First-principles data

When CrFe14V (No. 65) is calculated with DFT-r2SCAN, the mean Bader charge (V) is 0.84 e, the mean Bader charge (Cr) is 0.44 e and the mean Bader charge (Fe) is -0.09 e.
When Ni2SnTm2 (No. 127) is calculated with DFT-r2SCAN, the reflectance (450 nm) is 51 %, the reflectance (550 nm) is 55 %, the reflectance (633 nm) is 57 % and the reflectance (650 nm) is 57 %.